According to LDA, the anatase polymorph of TiO2 with substitution of 1 Ti by Nd and 1 O by F in every 8 formula units (lowest-energy configuration found, relaxed at zero stress, space group Cm, ideal anatase axes a ≤ b, single domain, clamped, 0 K) (remark: the same calculation in r2SCAN+rVV10 missed its lab check; the cell is polar, so this may be a frozen ferroelectric's response) has a permittivity between fields of ±1 MV/cm (along b) of 75.2, a polarization induced by 1 MV/cm (along b) of 6.57 μC/cm² and an energy density stored at 1 MV/cm (along b) of 3.11 J/cm³.
At the PBEsol + Boltzmann transport with a constant mean free path level, Mo2OsB2 [Pnnm] (r2SCAN structure, axes c < a < b) (remark: the same calculation in r2SCAN missed its lab check) shows an ordinary weak-field Hall coefficient at 295 K (negative if electron-like) (field along a) of -1.51 ×10⁻¹⁰ m³/C, an ordinary weak-field Hall coefficient at 295 K (negative if electron-like) (field along b) of 0.503 ×10⁻¹⁰ m³/C, an ordinary weak-field Hall coefficient at 295 K (negative if electron-like) (field along c) of -0.533 ×10⁻¹⁰ m³/C and an ordinary weak-field Hall coefficient at 295 K (negative if electron-like) (averaged over directions) of -0.514 ×10⁻¹⁰ m³/C.